According to DD-PBE0 on HSE06 geometries, Os on Zr's site in monoclinic ZrO2 in P21/c (charge +3, spin 1/2, about C1 symmetry, nucleus: Zr with 7 O at 2.04 to 2.30 Å, 3.48 Å from the atom with the most spin) has a Voronoi spin population of the atom of 0.005 electrons.
At the r²SCAN on HSE06 geometries level, a substitutional palladium impurity at the zinc site in wurtzite ZnO (charge +1, spin 3/2, about C3v symmetry, nucleus: O with 3 Zn at 2.01 Å and 1 Pd at 2.06 Å, 2.06 Å from the atom with the most spin) shows a quadrupolar coupling constant χ of oxygen-17 of -3.10 MHz and a Voronoi spin population of the atom of 0.281 electrons.
According to DFT-r2SCAN, ZnTe (space group F-43m) doped with Li to 1.1×10²¹ cm⁻³ (6.25% substitution of Zn) (periodic doping, neutral charge state, lattice vectors held at pristine r2SCAN+rVV10 values, SOC off) (remark: not checked against measurements) has a Fermi level position below the valence band maximum of 0.234 eV and a distance of the Fermi level below the bottom of the conduction band of 2.189 eV.
According to transition-state theory on rev-vdW-DF2//r²SCAN+rVV10, the etch step (*O)Si(OH)3 + H2O(g) → *OH + Si(OH)4(g) (H2O breaking the last Si-O back bond; once the site has reacted with 2 H2O) on amorphous SiO2 with 1.4 free OH per nm² (at the Si that starts bonded to O at 1.62, O at 1.63, O at 1.63 and O at 1.64 Å, whose 1.64 Å bond breaks, 1.45 nm² cell) (remark: r2SCAN+rVV10 missed its lab check on barriers; a higher saddle may lie on the way; one patch of a glass that a learned potential made; one site of one small amorphous model; the barrier may be largely the molecule's release from another site; the products lie above the transition state; the surface is metastable, as it has a lower form) has a log10 of the forward rate per vacant site (s⁻¹) from the gas at a reactant partial pressure of 1 Torr and 250 °C of -4.6, a log10 of the forward rate per vacant site (s⁻¹) from the gas at a reactant partial pressure of 1 Torr and 600 °C of -2.1, a log10 of the rate constant in s⁻¹ for reaction from the adsorbed state at 25 °C of -15.5, a log10 of the rate constant in s⁻¹ for reaction from the adsorbed state at 250 °C of -3.1 and a log10 of the rate constant in s⁻¹ for reaction from the adsorbed state at 600 °C of 3.5.
According to transition-state theory with Eckart tunneling on PW6B95-D3(BJ)//ωB97X-D3(BJ), the gas-phase protolysis MoH2Cp2 + HBr → MoHCp2Br + H2 (remark: the same calculation in ωB97M-V missed its lab check on rates) has a log₁₀ of the rate coefficient in cm³ molecule⁻¹ s⁻¹ at 100 °C in the high-pressure limit of -23.3, a log₁₀ of the rate coefficient in cm³ molecule⁻¹ s⁻¹ at 200 °C in the high-pressure limit of -21.0, a log₁₀ of the rate coefficient in cm³ molecule⁻¹ s⁻¹ at 300 °C in the high-pressure limit of -19.6 and a log₁₀ of the rate coefficient in cm³ molecule⁻¹ s⁻¹ at 400 °C in the high-pressure limit of -18.5.
At the RPBE//rev-vdW-DF2 level, the formation of 2 NH2* from N2H4* on Mo(110) at a precoverage of 7.1 CO nm⁻² (slab cell with a surface area of 1.12 nm²) shows an activation barrier relative to the adsorbed reactant of 0.48 eV, a reverse activation energy relative to the separately adsorbed products of 2.73 eV and a transition-state destabilisation relative to the clean surface, both energies referenced to the gas (positive = less stable) of 0.02 eV.
At the DFT-r2SCAN level, an N vacancy with added F near the Al2O3/GaN(0001) interface (0.9 Å into the GaN from its (000-1) nitrogen-face interface with Al2O3 (interface 2)) (remark: one site in one model; the same calculation in HSE06 missed its lab check) shows an ε(+2/0) − E_VBM, GaN of 2.12 eV.
According to r²SCAN+rVV10, a top Zr atom (originally bonded to 6 F) carrying 4 hfac (the surface has 4 F fewer) on amorphous form of ZrF4 (1.39 nm² slab cell) (remark: a state may be metastable; crowded by its periodic images; one site of one small amorphous model) has a Bader atomic charge of Zr of 2.83 e, a Q_Bader(ligands, total) of -2.66 e, a displacement of the Zr atom away from the surface of 1.57 angstrom, a shortest surface bond of the Zr atom of 2.13 angstrom and a number of surface bonds retained by the Zr atom of 2.
According to DFT-r2SCAN, a titanium–vacancy defect pair (Ti_Hf–V_Hf) in HfSiO4 in I41/amd (charge 0, atom: O with 1 O at 1.49 Å and 1 Si at 1.70 Å, 1.9 Å from the defect) has a net Bader charge on O in the ground state of -0.77 e and a shift in the QTAIM atomic charge of O from its value in the defect-free crystal of 0.71 e.
At the r²SCAN on HSE06 geometries level, vanadium (V, which isn't a vacancy) on Y's site in cubic Y2O3 in Ia-3 (charge -1, spin 3/2, on the Y site with 6 O at a mean 2.28 Å, about S6 symmetry, nucleus: Y with 6 O at 2.23 to 2.33 Å, 3.45 Å from the atom with the most spin, mean of 6 alike) shows a Voronoi spin population of the atom of 0.002 electrons.
At the harmonic transition-state theory on rev-vdW-DF2 level, the reaction Al(CH3)3* → Al(CH3)2* + CH3* on Al-terminated θ-CuAl2(001) precovered with 3.8 (Cp) per nm² (slab cell with a surface area of 1.83 nm²) (remark: this method missed its lab check on clean surfaces' barriers; the barrier may be far too high, as the path may not begin at the reactant's lowest pose; the surface itself rearranges; the layer rearranges into a higher form than its reference, and a lower one may exist; the search may have missed a lower arrangement of the layer) shows a log10 of the reactive sticking coefficient at 300 °C, neglecting site blocking by the layer of -13.2.
According to r²SCAN + T-matrix, a substitutional gold impurity at the silicon site in zincblende Ge0.5Si0.5 (ordered model, q = +1) (remark: not checked against measurements; rough, as its electronic state depends on the k-points; the real, disordered material conducts heat much less well; sensitive to a small gap between the defect's levels) has a lowest phonon scattering resonance frequency (sharp or broad) from phase-shift analysis of 1.1 THz.